{"compound": "Ag2HgCl2Br2", "space_group": "C2, monoclinic", "system": "shear strain of +1.12% between the [001] and [010] directions", "method": "GFN1-xTB (tight binding)", "energy difference ΔE with respect to the unstrained lattice [meV atom⁻¹]": 0.052, "shearing stress (τ) [GPa]": 0.043}
{"compound": "BaZrO3 (barium zirconate)", "space_group": "I4/mcm, tetragonal", "system": "shear strain of +1.5% between the [110] and [001] directions", "method": "r²SCAN+D3(BJ)-ATM", "energy difference ΔE with respect to the unstrained lattice [meV atom⁻¹]": 0.904, "shearing stress (τ) [GPa]": 1.336}